First-principles data

monoclinic PtCu2 (C2/m)
functional: PBE
a-axis length: 8.225 Å
lattice constant b: 3.833 Å
c: 5.272 Å
ρ_calc: 13.40 g/cm^3
mean NN distance: 2.604 Å
β angle of the conventional unit cell: 106.1 °

trigonal ordered W0.5Mo0.5Se2 (P-3m1), point defect Nb_W, x_Nb = 25%
functional: PBE+D3(BJ)
a-axis length: 3.293 Å
c: 25.40 Å
average distance from the dopant site to its 6 nearest neighbors: 2.570 Å
change in cell volume per atom: 0.668 %

tetragonal PtNiSi2 (P4mm)
functional: r2SCAN
a-axis length: 3.289 Å
c: 4.832 Å

orthorhombic LiTi2O4 (Imm2), point defect Mo_Ti (site 2 of 2), 1-in-10 replacement
functional: PBEsol
a-axis length: 3.858 Å
lattice constant b: 4.029 Å
c: 8.837 Å
average distance from the dopant site to its 6 nearest neighbors: 2.057 Å
change in cell volume per atom: 0.231 %

tetragonal RuCuAl4 (I422)
functional: PBEsol
a-axis length: 5.943 Å
c: 5.117 Å

tetragonal Hf2ZrCN2 (I4mm)
functional: r2SCAN
a-axis length: 3.232 Å
c: 13.79 Å
ρ_calc: 11.26 g/cm^3
mean NN distance: 2.267 Å
minimum distance between any two atoms: 2.230 Å

orthorhombic TiTaSi4 (F222)
functional: r2SCAN
a-axis length: 4.783 Å
lattice constant b: 8.292 Å
c: 8.589 Å

tetragonal indium monotelluride (I4/mcm), point defect Zn_In (4-fold site), x_Zn = 6.25%
functional: PBEsol
a-axis length: 8.198 Å
c: 7.052 Å
average distance from the dopant site to its 4 nearest neighbors: 2.705 Å
change in cell volume per atom: -2.541 %

orthorhombic ordered Ge1.5Si1.5N4 (Imm2), point defect Al_Ge (6-fold site), 1-in-6 replacement
functional: r2SCAN
a-axis length: 5.651 Å
lattice constant b: 5.600 Å
c: 7.990 Å
average distance from the dopant site to its 6 nearest neighbors: 1.966 Å
change in cell volume per atom: -0.477 %

ordered Sn0.5Ge0.5Se2, 2D sheet
functional: PBE
a-axis length: 3.753 Å
lattice constant b: 6.512 Å
mean NN distance: 2.629 Å
z_max − z_min of the atomic positions: 3.144 Å
Se–neighbour distance averaged over the 3 closest atoms: 2.669 Å

magnesium oxide, point defect Cl_O, 1-in-16 replacement
functional: PBEsol
a-axis length: 4.317 Å
average distance from the dopant site to its 6 nearest neighbors: 2.358 Å
change in cell volume per atom: 7.843 %

Sr2Ca2SiGe (Pmn21)
functional: PBEsol
a-axis length: 4.901 Å
lattice constant b: 8.007 Å
c: 9.045 Å
ρ_calc: 3.332 g/cm^3
mean NN distance: 3.094 Å
minimum distance between any two atoms: 3.015 Å

monoclinic Hf2CN (P2/m)
functional: r2SCAN
a-axis length: 5.599 Å
lattice constant b: 3.235 Å
c: 7.928 Å

rhombohedral zinc metasilicate (R32), point defect Ga_Si, 1-in-8 replacement
functional: PBE
a-axis length: 4.990 Å
c: 13.01 Å
average distance from the dopant site to its 6 nearest neighbors: 2.014 Å
change in cell volume per atom: 1.690 %

hexagonal vanadium nitride (P63/mmc)
functional: PBE
a-axis length: 2.754 Å
c: 5.303 Å
ρ_calc: 6.194 g/cm^3
mean NN distance: 2.070 Å
minimum distance between any two atoms: 2.070 Å
lab value: VN (Fm-3m): density 6.13 g/cm³ (298 K)

monoclinic ScIn2N3 (Cc)
functional: PBE
a-axis length: 10.68 Å
lattice constant b: 6.173 Å
c: 6.711 Å
ρ_calc: 5.627 g/cm^3
mean NN distance: 2.135 Å
β angle of the conventional unit cell: 122.4 °